cleavage of the Si-N bond in Si(NHSiH3)3-NH2 (Si3N4 cluster model) by aqueous F⁻ in the presence of NH4⁺, with 3 extra waters treated explicitly, 1 mol L⁻¹ preassembled etchant, via an associative path other than the lowest path identified
functional: ωB97M-V/C-PCM//B3LYP-D4
remark: this method missed its lab check; ωB97M-V's Si-N barriers are far below those from measured etch rates
ΔG‡ at 25 °C (maximum rise in G from the reactants or any prior minimum): 63.6 kJ mol⁻¹

aqueous oxidation of the Si-Si bond of SiH-Si across the dimer of a nine-atom cage cut from Si(100) and capped with H (a cluster model of silicon) by peracetic acid, microsolvated by 3 additional waters, 1 mol/L etchant, concerted oxidation
functional: ωB97M-V/C-PCM//B3LYP-D4
remark: this method missed its lab check
ΔG‡ at 25 °C (maximum rise in G from the reactants or any prior minimum): 126.5 kJ mol⁻¹
log10(k_Eyring/s⁻¹) per bond at 25 °C with 1 mol/L etchant: -9.4

aqueous oxidation of the Si-Si bond of SiH(GeH3)2-SiH3 (a cluster model of SiGe) by HO2⁻, 1 M etchant, 3 extra explicit solvent waters, competing path to the lowest found, oxidation in multiple steps
functional: LC-ωPBE-D3(BJ)/SMD//B3LYP-D4
remark: this method missed its lab check
ΔG‡ at 25 °C (maximum rise in G from the reactants or any prior minimum): 88.6 kJ mol⁻¹

Ge-Si bond breaking by OH⁻(aq) in SiGe modeled as a GeF3-SiH3 cluster, associative attack at 1 molar etchant, with 3 more water molecules included explicitly
functional: DLPNO-CCSD(T)/CBS//B3LYP-D4 plus ωB97M-V/SMD solvation
remark: this method missed its lab check; ωB97M-V's barriers for Ge and SiGe are far above those from measured etch rates
ΔG‡ at 25 °C (maximum rise in G from the reactants or any prior minimum): 167.8 kJ mol⁻¹
log10(k_Eyring/s⁻¹) per bond at 25 °C with 1 mol/L etchant: -16.6